Computed values

Compound; Symmetry; Functional; Result
FeCo₇; P4/mmm; r2SCAN; "single-crystal elastic constant C11 383 GPa; single-crystal elastic constant C12 74.4 GPa; single-crystal elastic constant C13 172 GPa; single-crystal elastic constant C33 263 GPa; single-crystal elastic constant C44 155 GPa; single-crystal elastic constant C66 31.8 GPa"
EuGeRuO₆; P312; r2SCAN; "m*_DOS (electrons) 19 m0; effective conduction band density of states (300 K) 2.1e+21 cm^-3; spacing of the two lowest conduction bands in the spin channel of the CBM 0.05 eV; effective mass of holes 14 m0; hole density-of-states effective mass 11 m0; effective density of states in the valence band at 300 K 9.6e+20 cm^-3"
ThHSI; R3m; r2SCAN+rVV10; "shortest Th–H distance 2.35 Å; shortest Th–S distance 2.79 Å; shortest H–I distance 3.14 Å"
RbMo₃Te₃; P6₃/m; r2SCAN+rVV10; "450 nm reflectance 42 %; 550 nm reflectance 40 %; 633 nm reflectance 37 %; 650 nm reflectance 37 %"
Zr₂CuSi₄; Cmcm; r2SCAN; "imaginary part of the interband dielectric function at 3 eV 17; imaginary part of the interband dielectric function at 5 eV 14"
ZrNbMn₂; P4/mmm; r2SCAN; "shortest Nb–Mn distance 2.88 Å; shortest Zr–Mn distance 2.88 Å"
Li₃Ag₃P₂S₈; P1; r2SCAN; "effective mass of holes at an angle of 18° to [011̄] 0.88 m0; effective mass of holes at an angle of 19° to [11̄1̄] 2.4 m0; effective mass of holes at an angle of 13° to [110] 3.0 m0"
ScRh₃In₂; P3̄m1; r2SCAN; N(E_F) 0.34 per eV per atom